Compound	Space group	Functional	Result
trigonal CuAg4Ga7 intermetallic	P-3m1, trigonal	r2SCAN	electrons per atom (filled shells, Cu 3d) 9.7; band centre from the Fermi level (filled shells, Cu 3d) -3.28 eV; electrons per atom (filled shells, Ag 4d) 9.8; band centre from the Fermi level (filled shells, Ag 4d) -5.38 eV; electrons per atom (filled shells, Ga 4s) 1.3; band centre from the Fermi level (filled shells, Ga 4s) -5.91 eV
monoclinic barium bismuth antimonide (Ba5Bi5Sb2)	C2/m, monoclinic	r2SCAN+rVV10	electrons per atom (filled shells, Sb 5s) 1.9; band centre from the Fermi level (filled shells, Sb 5s) -8.96 eV; electrons per atom (filled shells, Sb 5p) 3.9; band centre from the Fermi level (filled shells, Sb 5p) -2.42 eV
tetragonal K5CoPoO2	P4/mmm, tetragonal	r2SCAN+rVV10	electrons per atom (filled shells, O 2p) 5.2; band centre from the valence band top (filled shells, O 2p) -3.49 eV
orthorhombic YbB4O7	Pmn21, orthorhombic	r2SCAN	electrons per atom (filled shells, Yb 5d) 0.6; band centre from the valence band top (filled shells, Yb 5d) -7.65 eV; electrons per atom (filled shells, Yb 4f) 14; band centre from the valence band top (filled shells, Yb 4f) -0.04 eV; electrons per atom (filled shells, B 2p) 0.7; band centre from the valence band top (filled shells, B 2p) -10.23 eV
monoclinic Ca5Pt2 intermetallic	C2/c, monoclinic	r2SCAN	electrons per atom (filled shells, Pt 5d) 9.6; band centre from the Fermi level (filled shells, Pt 5d) -3.12 eV
tetragonal Ca2FeO3Br	P4/nmm, tetragonal	r2SCAN+U+rVV10	electrons per atom (filled shells, Fe 3d) 5.7; band centre from the valence band top (filled shells, Fe 3d) -5.30 eV; electrons per atom (filled shells, O 2p) 5.3; band centre from the valence band top (filled shells, O 2p) -2.57 eV; electrons per atom (filled shells, Br 4p) 5.7; band centre from the valence band top (filled shells, Br 4p) -2.13 eV
monoclinic Zr2TiNi3PdAs4	Pm, monoclinic	r2SCAN	electrons per atom (filled shells, Pd 4d) 9.2; band centre from the Fermi level (filled shells, Pd 4d) -3.73 eV; electrons per atom (filled shells, As 4s) 1.6; band centre from the Fermi level (filled shells, As 4s) -12.20 eV; electrons per atom (filled shells, As 4p) 3.8; band centre from the Fermi level (filled shells, As 4p) -4.35 eV
orthorhombic LaAu6In intermetallic	Pmm2, orthorhombic	r2SCAN	electrons per atom (filled shells, La 5d) 2.0; band centre from the Fermi level (filled shells, La 5d) -3.16 eV; electrons per atom (filled shells, La 4f) 0.2; band centre from the Fermi level (filled shells, La 4f) -2.63 eV; electrons per atom (filled shells, Au 5d) 9.7; band centre from the Fermi level (filled shells, Au 5d) -4.60 eV
monoclinic zirconium ruthenium germanide (Zr2RuGe2)	C2/m, monoclinic	r2SCAN	electrons per atom (filled shells, Zr 4d) 3.0; band centre from the Fermi level (filled shells, Zr 4d) -2.20 eV; electrons per atom (filled shells, Ru 4d) 7.4; band centre from the Fermi level (filled shells, Ru 4d) -2.66 eV; electrons per atom (filled shells, Ge 4s) 1.3; band centre from the Fermi level (filled shells, Ge 4s) -9.43 eV
rhombohedral calcium yttrium protactinium oxide (Ca2YPaO6)	R3, rhombohedral	r2SCAN	electrons per atom (filled shells, O 2p) 4.9; band centre from the valence band top (filled shells, O 2p) -1.50 eV
YTi2CoIr	I4mm	r2SCAN	electrons per atom (filled shells, Y 4d) 2.0; band centre from the Fermi level (filled shells, Y 4d) -2.27 eV; electrons per atom (filled shells, Ti 3d) 2.9; band centre from the Fermi level (filled shells, Ti 3d) -1.82 eV; electrons per atom (filled shells, Co 3d) 7.9; band centre from the Fermi level (filled shells, Co 3d) -1.88 eV
La2Ni3AuSi4	P-4m2	r2SCAN	electrons per atom (filled shells, La 5d) 2.4; band centre from the Fermi level (filled shells, La 5d) -2.85 eV; electrons per atom (filled shells, La 4f) 0.2; band centre from the Fermi level (filled shells, La 4f) -2.04 eV; electrons per atom (filled shells, Ni 3d) 8.9; band centre from the Fermi level (filled shells, Ni 3d) -2.10 eV
triclinic C18H11BF5NO	P-1, triclinic	r2SCAN+rVV10	electrons per atom (filled shells, C 2p) 2.7; band centre from the valence band top (filled shells, C 2p) -5.21 eV; electrons per atom (filled shells, H 1s) 0.7; band centre from the valence band top (filled shells, H 1s) -6.05 eV; electrons per atom (filled shells, B 2p) 1.0; band centre from the valence band top (filled shells, B 2p) -7.34 eV
triclinic CuGaI3Cl	P1, triclinic	r2SCAN+rVV10	electrons per atom (filled shells, Cu 3d) 9.8; band centre from the valence band top (filled shells, Cu 3d) -0.84 eV; electrons per atom (filled shells, Ga 4s) 1.1; band centre from the valence band top (filled shells, Ga 4s) -7.86 eV; electrons per atom (filled shells, Ga 4p) 1.7; electrons per atom (filled shells, I 5p) 5.2
Ti3RhP2	P-4m2	r2SCAN	electrons per atom (filled shells, Ti 3d) 3.0; band centre from the Fermi level (filled shells, Ti 3d) -2.41 eV; electrons per atom (filled shells, Rh 4d) 8.3; band centre from the Fermi level (filled shells, Rh 4d) -3.85 eV; electrons per atom (filled shells, P 3p) 3.9; band centre from the Fermi level (filled shells, P 3p) -4.76 eV
Td-NbIrTe4	Pmn21	r2SCAN+rVV10	electrons per atom (filled shells, Ir 5d) 8.0; band centre from the Fermi level (filled shells, Ir 5d) -3.57 eV; electrons per atom (filled shells, Nb 4d) 4.3; band centre from the Fermi level (filled shells, Nb 4d) -2.87 eV; electrons per atom (filled shells, Te 5s) 1.8; band centre from the Fermi level (filled shells, Te 5s) -11.72 eV